{"compound": "Nb5 supported on trimethylsilylated α-cristobalite SiO2(101) with OSiMe3 and OH surface densities of 2.4 and 2.4 nm⁻², respectively", "system": "lowest-lying isomer found, unreacted with the support", "method": "PBEsol", "remark": "the same calculation in r2SCAN+rVV10 missed its lab check; may include a change of the surface itself; an atom lies within the surface; rests on an intact structure that is metastable against reacting with the surface", "excess energy per atom relative to the bulk metal [eV]": 2.91}
{"compound": "2-atom Mg cluster on the bare, p(2×2)-reconstructed Si(100) surface with buckled dimers", "system": "lowest-lying isomer found, unreacted with the support", "method": "r2SCAN+rVV10", "remark": "this method missed its lab check", "excess energy per atom relative to the bulk metal [eV]": -0.34, "cluster binding energy per atom with respect to atoms in vacuum (> 0 if bound) [eV]": 2.15}